Computed values

cesium lead cobalt bromide (CsPbCo2Br8) (R-3, rhombohedral)
functional: r2SCAN+U+rVV10
dNN(Co–Br): 2.35 Å
dNN(Pb–Br): 2.90 Å
dNN(Cs–Br): 3.83 Å